Calculated properties

We ran HSE06 on r2SCAN geometries on an In atom (neighbours O at 2.09, 2.14, 2.18, 2.28 and 2.42 Å; nearest metal In at 3.13 Å; 2.01 Å from the defect) at an O vacancy (charge +1; the missing O was bonded to 2 In and 1 Ga; nearest metals Ga at 1.7 Å, In at 2.0 Å, In at 2.3 Å, Ga at 3.4 Å and Ga at 3.4 Å) in amorphous In-Ga mixed oxide with a molar In-to-Ga ratio of 1:2 (remark: not checked against measurements; a learned potential made the glass; this method's Ga and In couplings were 30 to 70% too small in two measured radicals; the isotropic part lacks core polarization; this form is never the stable one in HSE06) and found that its ¹¹⁵In Fermi contact hyperfine coupling is 1361 MHz, its principal value of A(¹¹⁵In) with the smallest magnitude is 1321 MHz, its intermediate-magnitude principal value of the ¹¹⁵In hyperfine tensor is 1323 MHz and its principal ¹¹⁵In hyperfine coupling constant of greatest magnitude is 1439 MHz.
When an In atom (neighbours O at 2.02, 2.12, 2.14 and 2.39 Å; nearest metal Zn at 2.93 Å; 1.66 Å from the defect) with the most spin in its sphere at an O vacancy (charge +1; the missing O was bonded to 2 In and 2 Zn; nearest metals In at 1.7 Å, In at 2.1 Å, Zn at 2.4 Å, Zn at 2.7 Å and Zn at 2.9 Å) in amorphous In-Ga-Zn oxide (In:Ga:Zn = 5:1:6) is calculated with HSE06 on r2SCAN geometries (remark: not checked against measurements; a learned potential made the glass; it may ionize in a larger cell; this method's Ga and In couplings were 30 to 70% too small in two measured radicals; the isotropic part lacks core polarization; this form is never the stable one in HSE06), the ¹¹⁵In Fermi contact hyperfine coupling is 3368 MHz, the principal value of A(¹¹⁵In) with the smallest magnitude is 3284 MHz, the intermediate-magnitude principal value of the ¹¹⁵In hyperfine tensor is 3288 MHz and the principal ¹¹⁵In hyperfine coupling constant of greatest magnitude is 3531 MHz.
We ran LAK on r2SCAN geometries on an In atom (neighbours O at 2.11, 2.13, 2.16, 2.17, 2.30 and 2.35 Å; nearest metal Zn at 3.06 Å; 4.73 Å from the defect) at an O vacancy holding one H (charge 0; as H on metal; the missing O was bonded to 2 In and 1 Ga; nearest metals Ga at 1.7 Å, In at 2.3 Å, In at 3.3 Å, Ga at 3.5 Å and Zn at 3.7 Å) in a-InGaZnO₄ (cooling rate 270 K/ps) (remark: not checked against measurements; a learned potential made the glass; the isotropic part lacks core polarization; this form is never the stable one in HSE06) and found that its ¹¹⁵In Fermi contact hyperfine coupling is 62.3 MHz, its principal value of A(¹¹⁵In) with the smallest magnitude is 60.1 MHz, its intermediate-magnitude principal value of the ¹¹⁵In hyperfine tensor is 60.2 MHz and its principal ¹¹⁵In hyperfine coupling constant of greatest magnitude is 66.8 MHz.
When an In atom (neighbours O at 2.14, 2.17, 2.19, 2.19, 2.20 and 2.32 Å; nearest metal Zn at 3.10 Å; 4.38 Å from the defect) at interstitial H (charge 0; as H on metal; nearest metals Zn at 1.7 Å, Zn at 1.9 Å, Zn at 2.5 Å, Zn at 3.1 Å and Zn at 3.1 Å) in amorphous In-Zn mixed oxide with a molar In-to-Zn ratio of 1:1 is calculated with r2SCAN (remark: a learned potential made the glass; the structure isn't a minimum in HSE06; this method's Ga and In couplings were 30 to 70% too small in two measured radicals; the isotropic part lacks core polarization; this form is never the stable one in HSE06), the ¹¹⁵In Fermi contact hyperfine coupling is -23.4 MHz, the principal value of A(¹¹⁵In) with the smallest magnitude is -21.4 MHz, the intermediate-magnitude principal value of the ¹¹⁵In hyperfine tensor is -24.1 MHz and the principal ¹¹⁵In hyperfine coupling constant of greatest magnitude is -24.7 MHz.